Computed values

Formula & Symmetry & Functional & Theoretical E$_{g}$ [eV] & experiment \\
\hline
V$_{2}$Fe$_{3}$Co$_{4}$ & #12 & HSE & 0.00 & - \\
Ca11Mn2N10 & Cm & HSE & 1.53 & - \\
Cs$_{2}$SnP$_{2}$Se$_{6}$ & #14 & HSE & 2.71 & band gap 2.06 eV (monoclinic) \\
TaFeAs & #62 & HSE & 0.00 & - \\
La3Ni7Al2 & R-3m & r²SCAN & 0.00 & - \\
Rb3LiS2 & Ibam & HSE & 3.00 & - \\
Ba$_{5}$PN$_{5}$ & #12 & HSE & 0.00 & - \\
Pu3O4Te & P4/mmm & HSE & 0.32 & - \\